Calculations on cooperite (PtS) (-1.5% (001) biaxial strain) with DFT-LDA (remark: doubtful: the gap is so narrow that the bands may be inverted) yield a hole mass (harmonic mean over directions) of 0.281 m_e. Calculations on Hg2ZrSb [No. 119] (-0.8% (001) biaxial strain) with GGA-PBEsol yield a volume of 21.5 Å³ per atom. With GGA-PBEsol, we obtain for WAu7 [Fm-3m] a volume of 16.8 Å³ per atom. Calculations on Al3Ga2N5 [No. 44] with mBJ yield a mean electron effective mass of 0.30 electron masses. With GGA-PBEsol, we obtain for Fe3TiHfSb2 [No. 1] (remark: doubtful) a mean electron effective mass of 3.47 electron masses. With DFT-LDA, we obtain for CH4N2O [No. 62] (P = 2 GPa) a theoretical smallest direct gap of 4.863 eV. With N12, we obtain for AlAgY [No. 187] a volume of 21.1 Å³ per atom. With GGA-PBEsol, we obtain for GaKSe2 [No. 122] a lowest optical phonon at the zone centre (negative if imaginary) of 44.61 cm⁻¹.